crystal, system, theory, remark, result
bare TiN(100) slab, "reaction MoO2(acac)2 → MoO2(acac)* + acac* (MoO2(acac)2 = bis(acetylacetonato)dioxomolybdenum), simulation cell cross-section 1.78 nm²", optB88-vdW//r2SCAN+rVV10, not checked against measurements, E(adsorbed products) − E(separated reactants) -4.54 eV
bare ruthenium(0001), "RuO4 adsorbed on a full inhibitor layer of 1-hexyne (bound by BuCCH → C6H9* + ½ H2; 6.3 per nm²), less one molecule per cell,, 10 Pa gas pressure, 1.57 nm² cell", transition-state theory on optB88-vdW//r2SCAN+rVV10, "not checked against measurements; it binds more strongly between the inhibitors; the adsorbed precursor is ionized, so this holds only at about one per cell; with estimated vibrations", "log10 θeq of the intact molecule at 250 °C, neglecting reactions -3.8"